formula & space group & method & result \\
\hline
monoclinic SrTi$_2$O$_5$ & C2 & r2SCAN meta-GGA & ΔE$_f$ -3.39 eV/atom \\
CsSnS3 & P-1 & rev-vdW-DF2 & magnetic moment per atom 0.00 μB/atom \\